First-principles data

Compound, System, Theory, Remark, Result
unimolecular gas-phase decomposition of S(OH) to S + OH, -, CCSD(T)//ωB97X-D3(BJ), not checked against measurements, BDE at 0 K 3.20 eV
low-density amorphous InGaZnO4 (5.53 g/cm³), "O atom (bonded to 3 In and 1 Zn; 3.78 Å from the defect) at interstitial H (charge +1; as a hydroxyl; nearest metals Zn at 2.4 Å, In at 2.6 Å, In at 2.7 Å, Ga at 2.9 Å and In at 3.4 Å)", r²SCAN, such values missed their lab check; a learned potential made the glass; includes a lasting rearrangement of the glass, oxygen-17 quadrupolar coupling C_Q 2.11 MHz; quadrupolar asymmetry parameter η_Q 0.63
gaseous 4-MeOC6H4NH2, name: 4-methoxyaniline, ωB97M-V without VV10//ωB97X-D3(BJ), -, total dipole moment 1.62 D; mean static electronic polarisability 14.9 Å^3
the gas-phase dissociative ionization e⁻ + SiF2(NH2) → SiF2⁺ + NH2 + 2 e⁻, -, r2SCAN-D4//ωB97X-D3(BJ), not checked against measurements, thermochemical threshold at 0 K 13.18 eV
amorphous ternary oxide containing gallium and zinc in a mole ratio of 1 to 1, "O atom (bonded to 4 Zn; 3.89 Å from the defect) at interstitial H (charge -1; as a hydroxyl; nearest metals Ga at 2.4 Å, Ga at 2.5 Å, Zn at 2.5 Å, Ga at 2.7 Å and Ga at 2.9 Å)", LAK on r2SCAN geometries, "such values missed their lab check; a learned potential made the glass; metals trap two of the electrons, and in HSE06 such forms are almost never as stable as charge +1; includes a lasting rearrangement of the glass; the sign means little, as η is near 1", oxygen-17 quadrupolar coupling C_Q 1.49 MHz
gaseous OsF5⁻, "quintet, anion of: osmium pentafluoride", ωB97X-D3(BJ), -, shortest distance from the central osmium atom to a ligand fluorine atom 1.903 Å; maximum centre-to-ligand Os–F distance 2.043 Å; smallest F–Os–F bond angle 90 °; θ_max(F–Os–F) 170 °
CF3COOH on hydroxylated α-Al2O3(0001) with 15.3 bridging OH per nm², 0.73 intact molecules per nm², r2SCAN+rVV10, "partly dissociated, with a bond stretched by over 18%", "shortest adsorbate–surface H–O distance 1.22 Å; H-bond distance (shortest), adsorbate O-H donor, H···O acceptor 1.22 Å; maximum change in O–H bond length upon adsorption 0.219 Å; maximum change in C–O bond length upon adsorption -0.057 Å; maximum change in C–F bond length upon adsorption 0.006 Å"
decomposition of surface-bound CH2CH(C)O to surface-bound CHCH(C)O and hydrogen adatom on Rh(211), -, harmonic transition-state theory on RPBE//rev-vdW-DF2, -, "log₁₀ of the forward rate constant k_f (s⁻¹) at 200 °C 3.2; log₁₀ of the forward rate constant k_f (s⁻¹) at 300 °C 5.0; log₁₀ of the forward rate constant k_f (s⁻¹) at 400 °C 6.2; lg(k_rev/s⁻¹) at 300 °C, site-normalised, unit coverages 6.8"
"In2O3(111) (bixbyite, hydroxylated, 3.4 bridging OH/nm²)", "band of the O-H stretch of weakly hydrogen-bonded OH bonded to three In (the higher in wavenumber of 2 such; one mode per cell) at the reacting site after the step O-H* + HfCl4 → O-HfCl3* + HCl, supercell cross-section 1.8 nm²", rev-vdW-DF2, the product may have lower forms, d_avg of the bonds involved in the stretching mode 0.983 Å
amorphous SiO2 with 4.1 OH per nm², "O atom (in a molecule with no bond to the surface; bonded to C; accepting 2 H bonds from O) of intact adsorbed hexafluoroacetylacetone (enol), coverage 0.69 per nm²", HSE06 ΔSCF on r2SCAN+rVV10 geometries, "its lab check passed, but had no case like this; one small patch, and a learned potential made the glass; the surface is metastable, as it has a lower form", oxygen 1s ionisation energy referred to the adsorbate-free surface's vacuum level after calibration against a single measured line 538.44 eV; O 1s CLS relative to the substrate component 0.27 eV
rutile TiO2 with 1 Zn for Ti and 1 W for Ti in 8 formula units, "lowest arrangement found, stress-free, space group Cm, the ideal rutile cell's axes a ≤ b", r2SCAN+rVV10, not checked against measurements; functionals give different space groups; undoped rutile TiO2 comes out much too soft; includes local shifts around the defects, average polar displacement of Ti along a 0.001 Å; mean Ti polar displacement along the b axis 0.001 Å; polar displacement parallel to c averaged over titanium sites 0.056 Å
bcc-W(110)/RuAl(110) (CsCl structure) heterointerface, "written bottom/top, 11:6 surface unit cells matched, mismatch strain up to 0.9%, each crystal twisted by 9° from the previous one (close-packed rows)", r2SCAN + Landauer transport, this method missed its lab check on sharp joins of pure metals; an idealized interface; it has moments that may be an artifact, areal resistance 1.51 fΩ m²; average reflection probability R for electrons incident from the lower W side 50.8 %; average reflection probability of electrons arriving from the overlying RuAl 70.4 %; area-normalized Landauer conductance 0.4008 ×10¹⁵ S/m²